DFT results

According to r2SCAN, a nearest-neighbor H_{i}–H_{i} pair in zincblende AlAs (global-minimum configuration found for each charge state) (remark: not checked against measurements) has a minimum principal component of the elastic dipole tensor for q = 0 (positive = expansive) of 1.7 eV, an intermediate eigenvalue of the elastic dipole tensor in charge state 0 (positive for lattice expansion) of 2.7 eV and an elastic dipole tensor, max. principal value (q = 0, > 0 for expansion) of 2.7 eV.